DFT results

Compound	Functional	Remark	Result
Co(0001) on LaAlO3(11−20) (rhombohedral perovskite structure)	r2SCAN+rVV10	this method failed a lab check: a work of adhesion's change between two substrates	work of interfacial separation per unit area 1.37 J m-2; W_adh (upper limit 2 × metal surface energy) 1.37 J m-2; wetting angle 118 degrees
I4/mmm ZrH2(112)/Cmc21 BaMgF4(010)	r2SCAN+rVV10	this method failed a lab check: work of separation	interface separation energy 0.72 J m-2
Pm-3m LaPd3(100) on Fm-3m GdSb(100)	r2SCAN+rVV10	-	interface separation energy 2.23 J m-2; shortest interfacial contact distance 2.58 Å; contact potential difference V_CPD 0.66 eV
R-3m Sb(0001) on F-43m GaP(110)	r2SCAN+rVV10	this method failed a lab check: work of separation	interface separation energy 0.42 J m-2
Rh(111) on LaAlO3(10−14) (rhombohedral perovskite structure)	r2SCAN+rVV10	this method failed a lab check: a work of adhesion's change between two substrates	work of interfacial separation per unit area 1.44 J m-2; W_adh (upper limit 2 × metal surface energy) 1.44 J m-2; wetting angle 117 degrees
I4/mcm Cr5B3(001)/Fm-3m MgSe(100)	r2SCAN+rVV10	this method failed a lab check: work of separation	interface separation energy 2.06 J m-2
R-3c Ga2O3(01-12)/Cmc21 Ge2ON2(110)	r2SCAN+rVV10	-	interface separation energy 2.61 J m-2; shortest interfacial contact distance 1.79 Å; interface dipole -0.14 eV
Fm-3m Ir(111) on Imma MgB7(011)	r2SCAN+rVV10	this method failed a lab check: work of separation	interface separation energy 4.19 J m-2